compound, symmetry, functional, result
orthorhombic Ga5MgCa6, "Cmmm, No. 65", r²SCAN, energy of formation -0.42 eV/atom
tetragonal Al2Ag2Y, "I4/mmm, No. 139", r²SCAN, colour CIELAB (L*) 74; colour CIELAB (a*) 2; colour CIELAB (b*) -1; colour CIELAB (C*) 2
tetragonal PbTlCsF4, "I4mm, No. 107", r²SCAN, field gradient Vzz (Cs) -7.66 ×10²¹ V/m²; field gradient's asymmetry (Cs) 0.00; quadrupole coupling size (Cs) 0.635 MHz; highest NQR line (Cs) 0.136 MHz; field gradient Vzz (Tl) -21.9 ×10²¹ V/m²; field gradient's asymmetry (Tl) 0.00
triclinic Na2Ni(CN)4·3H2O, "P-1, No. 2", HSE, computed band gap 3.97 eV
rhombohedral Mn3LiBr8, "R-3m, No. 166", HSE, sizes of the largest moments within atomic spheres (Mn) 4.43 μB
cubic Zn20Rh2U, "Fd-3m, No. 227", r²SCAN, net moment 0.11 μB/atom
orthorhombic ZrScCuS4, "Imma, No. 74", r²SCAN, "electrons per atom (filled shells, Cu 3d) 9.7; band centre from the valence band top (filled shells, Cu 3d) -1.61 eV; electrons per atom (filled shells, Sc 3d) 1.6; electrons per atom (filled shells, Zr 4d) 2.6; electrons per atom (filled shells, S 3p) 4.8; band centre from the valence band top (filled shells, S 3p) -3.28 eV"
trigonal Al2GaNi6, "P-3m1, No. 164", r²SCAN, interband ε2 (0.5 eV) 68; interband ε2 (0.75 eV) 36; interband ε2 (1 eV) 31; interband ε2 (1.25 eV) 22; interband ε2 (1.5 eV) 20; interband ε2 (2 eV) 14
orthorhombic AlLi3F6, "Pna2_1, No. 33", r²SCAN, hole mass (along b) 3.7 m_e; hole mass (along c) 15 m_e; hole mass (along a) 17 m_e
Y2MnRh3Ge4, P-4m2, r²SCAN, log moment slope with log volume 0.70; hydrostatic bulk modulus 130 GPa
monoclinic HgI3, "C2, No. 5", r2SCAN+rVV10, nearest neighbours (Hg–I) 2.82 Å; nearest neighbours (I–I) 2.93 Å
Na3Ni(AsO4)(CO3), P21/m, r2SCAN+U, electron mass (at 11° from a) 1.6 m_e; electron mass (at 11° from the normal to the ab plane) 3.5 m_e; electron mass (along b) 5.9 m_e